At the HSE level, Zn2GaO2N (Cmc21) shows a calculated smallest direct band-gap energy Eg,dir of 2.61 eV and a mass density of 5.79 g/cm³.
At the GW (G0W0 from r2SCAN) level, Sr2(O2)F2 (C2/m) (start: r²SCAN) shows a calculated band-gap energy of 6.60 eV.